Simulation summary

Within r²SCAN, the Ti 2p photoelectron line of C54 titanium disilicide (Fddd, No. 70) (reference: titanium, in space group 194) is found to have a core-electron binding energy (CEBE) measured from the Fermi level of 453.44 eV, a core-level shift of -0.36 eV, an initial-state contribution to the binding energy shift of -0.60 eV and a screening contribution to the core-level shift of 0.23 eV.